DFT results

4H-SiC, sodium on the silicon site (NaSi), 4H structure, k site of the Si sublattice, charge state 0, 2S = 3, n_def = 1e20 cm⁻³ by HSE06 (partly with r²SCAN force constants) + T-matrix and Boltzmann transport (remark: the same calculation in r2SCAN missed its lab check; leaves out scattering by the defect's spin or reorientation; the change in the bonds probably reaches beyond the atoms calculated; from a small supercell, whose images affect the defect strongly) -> in-plane (⊥ c) lattice thermal conductivity at 300 K 192 W/(m K), κL ∥ c at 300 K 167 W/(m K)